DFT results

crystal; system; functional; remark; result
Si on Ta's site in amorphous TaB2; mean over sites; PBEsol on r²SCAN geometries; "not checked against measurements; a learned potential made the glass; sites were chosen for an easy hop of the host's atom"; "impurity–vacancy binding energy with a neighboring V_Ta (positive values mean attraction) 0.23 eV; migration energy for exchange with a neighbouring Ta vacancy 0.59 eV"
substitutional Ge on the Ta site in amorphous Cu₅₀Ta₅₀; mean over sites; PBEsol on r²SCAN geometries; "not checked against measurements; a learned potential made the glass; only 1 site gave a value; sites were chosen for an easy hop of the host's atom"; "impurity–vacancy binding energy with a neighboring V_Ta (positive values mean attraction) -0.18 eV; migration energy for exchange with a neighbouring Ta vacancy 0.27 eV"
substitutional Bi on the Ta site in amorphous Ru₃₇Ta₃₇N₂₆; mean over sites; RPBE on r²SCAN geometries; "not checked against measurements; a learned potential made the glass; some hops differ from the host atom's; only 2 sites gave a value; sites were chosen for an easy hop of the host's atom"; "impurity–vacancy binding energy with a neighboring V_Ta (positive values mean attraction) 0.40 eV; vacancy-mechanism activation energy referenced to Ta self-diffusion, ΔEm − Eb with Eb positive for attraction -1.25 eV"
Ga on Ta's site in amorphous Ir45Ta55; mean over sites; r2SCAN; "not checked against measurements; a learned potential made the glass; only 2 sites gave a value; sites were chosen for an easy hop of the host's atom"; impurity–vacancy binding energy with a neighboring V_Ta (positive values mean attraction) -0.30 eV
substitutional Sb on the Ta site in amorphous Ru₃₇Ta₃₇N₂₆; mean over sites; r2SCAN; "not checked against measurements; a learned potential made the glass; some hops differ from the host atom's; only 2 sites gave a value; sites were chosen for an easy hop of the host's atom"; impurity–vacancy binding energy with a neighboring V_Ta (positive values mean attraction) 0.40 eV
substitutional Pt on the Ta site in amorphous Ru₅₀Ta₅₀; mean over sites; RPBE on r²SCAN geometries; "not checked against measurements; a learned potential made the glass; only 2 sites gave a value; sites were chosen for an easy hop of the host's atom"; "impurity–vacancy binding energy with a neighboring V_Ta (positive values mean attraction) 0.05 eV; migration energy for exchange with a neighbouring Ta vacancy 1.15 eV"
substitutional P on the Ta site in amorphous Ta₅₀Si₂₀N₃₀; mean over sites; r2SCAN; "not checked against measurements; a learned potential made the glass; some hops don't start from their lowest state; some hops differ from the host atom's; only 2 sites gave a value; sites were chosen for an easy hop of the host's atom"; "impurity–vacancy binding energy with a neighboring V_Ta (positive values mean attraction) 0.14 eV; vacancy-mechanism activation energy referenced to Ta self-diffusion, ΔEm − Eb with Eb positive for attraction -1.71 eV"
substitutional Nb on the Ta site in amorphous Ta₄N; mean over sites; RPBE on r²SCAN geometries; "not checked against measurements; a learned potential made the glass; sites were chosen for an easy hop of the host's atom"; "impurity–vacancy binding energy with a neighboring V_Ta (positive values mean attraction) 0.04 eV; migration energy for exchange with a neighbouring Ta vacancy 0.63 eV; vacancy-mechanism activation energy referenced to Ta self-diffusion, ΔEm − Eb with Eb positive for attraction -0.17 eV"
Na on Ta's site in amorphous Ta39Al14N47; mean over sites; RPBE on r²SCAN geometries; "not checked against measurements; a learned potential made the glass; only 2 sites gave a value; sites were chosen for an easy hop of the host's atom"; "impurity–vacancy binding energy with a neighboring V_Ta (positive values mean attraction) -0.57 eV; migration energy for exchange with a neighbouring Ta vacancy 0.50 eV; vacancy-mechanism activation energy referenced to Ta self-diffusion, ΔEm − Eb with Eb positive for attraction -0.48 eV"